NiTi₄Hf₂Sb [Pm, No. 6] by r²SCAN -> average distance from the Ni site to its 12 nearest neighbors 2.884 Å
RuYPO [P4/nmm, No. 129], +1% biaxial strain in the (001) plane by PBEsol -> DOS within ~0.2 eV of EF 0.316 states/eV per atom, energy relative to the unstrained structure 2.467 meV/atom, avg. in-plane stress (+ = tension) 2.595 GPa